First-principles data

With DD-PBE0 on HSE06 geometries, we obtain for substitutional F on the O site adjacent to substitutional Mg on the Hf site in monoclinic HfO2 in P21/c (charge 0, spin 1/2, on the O site with 3 Hf at a mean 2.08 Å, about C1 symmetry, nucleus: O with 3 Hf at 2.04 to 2.18 Å, 2.64 Å from the atom with the most spin) (remark: this charge is never the stable one) an a_iso(¹⁷O) of -13.4 MHz, an axial component of the ¹⁷O hyperfine tensor, (A∥ − A_iso)/2 of -11.4 MHz and a Voronoi spin population of the atom of 0.065 electrons.
Calculations on substitutional Ag on the Al site in alpha-Al2O3 in R-3c (charge +1, spin 1/2, about C1 symmetry, nucleus: O with 3 Al at 1.87 to 1.99 Å and 1 Ag at 1.97 Å, 1.97 Å from the atom with the most spin, mean of 2 alike) with PBEsol on HSE06 geometries yield an a_iso(¹⁷O) of -14.0 MHz, an axial component of the ¹⁷O hyperfine tensor, (A∥ − A_iso)/2 of -7.96 MHz, a quadrupolar coupling constant χ of oxygen-17 of -6.39 MHz and a Voronoi spin population of the atom of 0.044 electrons.
With HSE06, we obtain for N on O's site next to Y on Zr's site in monoclinic ZrO2 in P21/c (charge +1, spin 1/2, on the O site with 3 Zr at a mean 2.09 Å, about C1 symmetry, nucleus: O with 3 Zr at 2.07 to 2.12 Å, 2.71 Å from the atom with the most spin) an a_iso(¹⁷O) of -9.10 MHz, an axial component of the ¹⁷O hyperfine tensor, (A∥ − A_iso)/2 of -4.55 MHz, a quadrupolar coupling constant χ of oxygen-17 of -0.98 MHz, an asymmetry of the EFG tensor of 0.60, a Voronoi spin population of the atom of 0.026 electrons and a s-orbital spin population in the atom's PAW sphere of 0.001 electrons.
With DD-PBE0 on HSE06 geometries, we obtain for Li on Ga's site next to Sn on Ga's site in beta-Ga2O3 in C2/m (charge +1, spin 1, on the Ga site with 4 O at a mean 1.84 Å and the Ga site with 6 O at a mean 2.00 Å, about Cs symmetry, nucleus: O with 3 Ga at 1.85 to 1.96 Å, 2.51 Å from the atom with the most spin, mean of 2 alike) an a_iso(¹⁷O) of -15.2 MHz, an axial component of the ¹⁷O hyperfine tensor, (A∥ − A_iso)/2 of -9.76 MHz, a quadrupolar coupling constant χ of oxygen-17 of 3.88 MHz and a Voronoi spin population of the atom of 0.108 electrons.
Calculations on substitutional Y on the Hf site in ordered Hf0.5Zr0.5O2 in Pc (polar orthorhombic phase, Hf and Zr in alternate (001) planes, charge 0, spin 1/2, about C1 symmetry, nucleus: O with 1 Hf at 2.02 Å, 1 Zr at 2.14 Å and 1 Y at 2.43 Å, 2.36 Å from the atom with the most spin) with PBEsol on HSE06 geometries (remark: a lower, rearranged state exists; the defect's images may have set the spin's place) yield an a_iso(¹⁷O) of -22.7 MHz, an axial component of the ¹⁷O hyperfine tensor, (A∥ − A_iso)/2 of -46.9 MHz, a quadrupolar coupling constant χ of oxygen-17 of -4.58 MHz and a Voronoi spin population of the atom of 0.308 electrons.
Calculations on substitutional Zn on the Ge site in rutile GeO2 in P42/mnm (charge 0, spin 1, about Cs symmetry, nucleus: O with 2 Ge at 1.83 Å and 1 Zn at 1.98 Å, 2.81 Å from the atom with the most spin, mean of 2 alike) with PBEsol on HSE06 geometries (remark: another electronic state than HSE06's) yield an a_iso(¹⁷O) of 1.13 MHz, an axial component of the ¹⁷O hyperfine tensor, (A∥ − A_iso)/2 of 1.49 MHz, a quadrupolar coupling constant χ of oxygen-17 of 6.23 MHz and a Voronoi spin population of the atom of 0.038 electrons.